We ran r²SCAN+rVV10 on MoO2Cl2 adsorbed on a full inhibitor layer of trimethoxy(propyl)silane (bound by Si(nPr)(OMe)3 → SiC5H13O2* + CH2O* + ½ H2; 2.0 per nm²) on clean Mo(110) (1.54 nm² cell) (remark: it binds more strongly between the inhibitors; the adsorbed precursor is ionized, so this holds only at about one per cell) and found that its shortest molybdenum–hydrogen distance, from the molecule to an inhibitor is 3.06 Å, its precursor Mo height above the top non-hydrogen atom of the undisturbed layer is 0.1 Å and its adsorbate net charge from Bader analysis is -0.60 e.